Compound & Symmetry & Theory & Result \\
\hline
orthorhombic MnCuAsS$_4$ & Imma & DFT-r2SCAN & plasma energy 2.03 eV; v$_F$,rms 2.85 ×10⁵ m/s; ρ$_0$ × λ 36.9 ×10⁻¹⁶ Ω m²; lowest Drude plasma frequency 1.79 eV; ω$_p$,max 2.42 eV; ρλ product along the best axis 27.9 ×10⁻¹⁶ Ω m² \\
ScMg3Rh3 & Cmmm & DFT-r2SCAN & plasma energy 4.65 eV; v$_F$,rms 6.55 ×10⁵ m/s; ρ$_0$ × λ 15.5 ×10⁻¹⁶ Ω m²; lowest Drude plasma frequency 4.53 eV; ω$_p$,max 4.76 eV; ρλ product along the best axis 15.0 ×10⁻¹⁶ Ω m² \\
monoclinic SnAg$_3$Te$_2$ & C2/m & r²SCAN+rVV10 & plasma energy 1.33 eV; v$_F$,rms 5.20 ×10⁵ m/s; ρ$_0$ × λ 153 ×10⁻¹⁶ Ω m²; lowest Drude plasma frequency 1.20 eV; ω$_p$,max 1.40 eV; ρλ product along the best axis 126 ×10⁻¹⁶ Ω m² \\
Mo3CrB4 & Imm2 & DFT-r2SCAN & plasma energy 2.73 eV; v$_F$,rms 2.97 ×10⁵ m/s; ρ$_0$ × λ 21.1 ×10⁻¹⁶ Ω m²; lowest Drude plasma frequency 2.52 eV; ω$_p$,max 2.90 eV; ρλ product along the best axis 18.9 ×10⁻¹⁶ Ω m² \\
Nb$_{2}$WMn & Fm$\bar{3}$m & DFT-r2SCAN & plasma energy 5.05 eV; v$_F$,rms 5.16 ×10⁵ m/s; ρ$_0$ × λ 10.6 ×10⁻¹⁶ Ω m² \\
orthorhombic PtAg$_3$Cl$_8$ & C222 & r²SCAN+rVV10 & plasma energy 1.63 eV; v$_F$,rms 2.07 ×10⁵ m/s; ρ$_0$ × λ 58.0 ×10⁻¹⁶ Ω m²; lowest Drude plasma frequency 0.26 eV; ω$_p$,max 2.11 eV; ρλ product along the best axis 37.1 ×10⁻¹⁶ Ω m² \\
orthorhombic ZnNi$_8$Ge$_2$ & Immm & DFT-r2SCAN & plasma energy 3.47 eV; v$_F$,rms 3.00 ×10⁵ m/s; ρ$_0$ × λ 14.1 ×10⁻¹⁶ Ω m²; lowest Drude plasma frequency 2.94 eV; ω$_p$,max 3.85 eV; ρλ product along the best axis 11.4 ×10⁻¹⁶ Ω m² \\
monoclinic Co$_7$Sc$_2$ & C2/m & DFT-r2SCAN & plasma energy 3.93 eV; v$_F$,rms 2.93 ×10⁵ m/s; ρ$_0$ × λ 12.6 ×10⁻¹⁶ Ω m²; lowest Drude plasma frequency 3.75 eV; ω$_p$,max 4.26 eV; ρλ product along the best axis 11.0 ×10⁻¹⁶ Ω m² \\
SrAg8Te6 & R-3 & r²SCAN+rVV10 & plasma energy 2.35 eV; v$_F$,rms 3.06 ×10⁵ m/s; ρ$_0$ × λ 29.1 ×10⁻¹⁶ Ω m²; lowest Drude plasma frequency 1.79 eV; ω$_p$,max 2.58 eV; ρλ product along the best axis 24.6 ×10⁻¹⁶ Ω m² \\
cubic IrMnV$_2$ & F-43m & DFT-r2SCAN & plasma energy 1.33 eV; v$_F$,rms 3.14 ×10⁵ m/s; ρ$_0$ × λ 98.1 ×10⁻¹⁶ Ω m²; transport spin polarization P$_t$ -83 % \\
monoclinic Nb$_4$Hf$_2$C$_3$As$_3$ & C2/c & DFT-r2SCAN & plasma energy 3.07 eV; v$_F$,rms 4.69 ×10⁵ m/s; ρ$_0$ × λ 25.7 ×10⁻¹⁶ Ω m²; lowest Drude plasma frequency 2.83 eV; ω$_p$,max 3.20 eV; ρλ product along the best axis 23.3 ×10⁻¹⁶ Ω m² \\
ε-NiIn & P6/mmm & DFT-r2SCAN & plasma energy 5.15 eV; v$_F$,rms 6.48 ×10⁵ m/s; ρ$_0$ × λ 13.3 ×10⁻¹⁶ Ω m²; lowest Drude plasma frequency 2.97 eV; ω$_p$,max 7.87 eV; ρλ product along the best axis 6.09 ×10⁻¹⁶ Ω m² \\